First-principles data

4H-SiC (space group P6_3mc, #186), chlorine at the carbon position, on the hexagonal site of C, net spin 0 μB at charge +3 and 1 μB at charge +2, in a metastable form at charge +3 / hybrid DFT (HSE06) / (3+/2+) CTL above the VBM: 1.80 eV / (3+/2+) CTL below the CBM: 1.34 eV
GaMe3 adsorbed on bare anatase TiO2(101), coverage 0.86 per nm², intact / rev-vdW-DF2//r²SCAN+rVV10 (remark: not checked against measurements) / ΔE_ads (negative means binding): -0.85 eV
CoAl (space group Pm-3m), free-standing 0.66 nm diameter [110] nanowire, 12 atoms per repeat, as Al6Co6, 300 K, current along the wire / RPBE on rescaled PBEsol geometries (remark: not checked against measurements) / ballistic conductance for a Fermi level shift of -0.2 eV: 4.51 G₀ / ballistic conductance for a Fermi level shift of -0.1 eV: 3.46 G₀ / ballistic conductance for a Fermi level shift of +0.1 eV: 3.21 G₀ / ballistic conductance for a Fermi level shift of +0.2 eV: 2.90 G₀
isolated Cu adatom on Ir(111) / DFT-PBEsol (remark: the same calculation in r2SCAN+rVV10 missed its lab check on metal adatoms) / adatom adsorption energy E_ads (gas-phase atom as zero, negative if bound): -3.586 eV
a-InGaZnO (In:Ga:Zn = 1:3:2), Ga atom (with a share of the trapped electrons; neighbours O at 1.87, 1.89 and 1.95 Å; nearest metal Zn at 2.57 Å; 1.38 Å from the defect) at an O vacancy (charge 0; the missing O was bonded to 1 In, 1 Ga and 2 Zn; nearest metals Ga at 1.4 Å, Zn at 1.4 Å, In at 2.5 Å, Zn at 2.7 Å and Zn at 3.4 Å) / DFT (r2SCAN) (remark: a learned potential made the glass) / excess s-electron population in the atomic sphere over that of the same atom in the absence of the defect: 0.11
ruthenium interstitial in amorphous MgSiO3, charge +3, Fermi level at mid-gap, mean over cells' lowest sites / DD-PBE0 on r²SCAN geometries (remark: not checked against measurements; a learned potential made the glass) / solution energy relative to a free Ru atom: -1.75 eV
cubic Al3Zr (space group Pm-3m, #221), aluminum-on-zirconium antisite / DFT (r2SCAN) / relaxation volume V_rel calculated with a supercell of 108 lattice sites: -1.1 Å3 / QTAIM charge of the Al antisite atom: 0.13 e
single gas-phase pair of neutral Cl and Cs atoms, lowest electronic state found, spin-unrestricted / scalar-relativistic r²SCAN / N_α − N_β at R = 0.25 Å: 2 / N_α − N_β at R = 0.35 Å: 0.00 / N_α − N_β at R = 0.4 Å: 0.00 / N_α − N_β at R = 0.45 Å: 0.00 / N_α − N_β at R = 0.5 Å: 2 / N_α − N_β at R = 0.6 Å: 2